Computed values

Ca$_3$Pd$_2$Au$_7$ (C2/m), (100) face, film thickness 4.5 Å | r2SCAN+SOC (remark: doubtful: it includes the strain energy of another functional's geometry) | surface energy σ 0.96 J m⁻²
MgAgCu (P4/nmm), (100) face, film thickness 7.6 Å | r2SCAN+SOC | surface energy σ 1.23 J m⁻²
CaMgZn$_2$Al (I$\bar{4}$m2), (100) face, film thickness 12.6 Å | DFT-PBEsol | surface energy σ 1.02 J m⁻²
Ta4MoCr (P4/mmm), (110) surface, 8.9 Å film | HSE03 (remark: doubtful: it includes the strain energy of another functional's geometry) | surface energy σ 2.73 J m⁻²
Cr2Mn3Al (P4/mmm), (110) surface, 7.9 Å film | DFT-PBEsol (remark: doubtful) | surface energy σ 3.05 J m⁻²
CrCo$_3$ (Pm$\bar{3}$m), (111) face, film thickness 6.0 Å | MEAM (force field) | surface energy σ 1.84 J m⁻²
CeRuSn (C2/m), (010) face, film thickness 9.5 Å | DFT-PBEsol | surface energy σ 1.30 J m⁻²
SrCaTe$_4$ (P4/nbm), (100) face, film thickness 10.3 Å | N12 | surface energy σ 0.36 J m⁻²
Ti3Cu4Al2 (P-3m1), (11-20) surface, 6.4 Å film | DFT-HSE06 (remark: doubtful: it includes the strain energy of another functional's geometry) | surface energy σ 1.76 J m⁻²
MgCdZnS3 (P63mc), (10-10) surface, 10.3 Å film | PET-OMAD-S (machine-learned potential) | surface energy σ 0.71 J m⁻²
TaNb$_2$VN$_4$ (P3m1), (11$\bar{2}$0) face, film thickness 4.3 Å | DFT-PBEsol | surface energy σ 3.24 J m⁻²
MnN (I4/m), (110) face, film thickness 15.8 Å | DFT-HSE06 (remark: doubtful: it includes the strain energy of another functional's geometry) | surface energy σ 0.89 J m⁻²